## low-density a-InGaZnO<sub>4</sub> (ρ = 5.53 g/cm³), Zn atom (bonded to 3 O; to 4 O without the defect; 1.92 Å from the defect) at an O vacancy (charge 0; the missing O was bonded to 2 Ga and 2 Zn; nearest metals Ga at 1.2 Å, Zn at 1.8 Å, Zn at 1.9 Å, Ga at 2.6 Å and Ga at 2.9 Å)
r²SCAN results
remark: not checked against measurements; a learned potential made the glass; with the core hole its sign may differ
ΔE<sub>B</sub>(Zn 1s, initial state) with respect to the pristine-film Zn average: 1.07 eV
change in the atom's initial-state Zn 1s binding energy on introducing the defect: 0.83 eV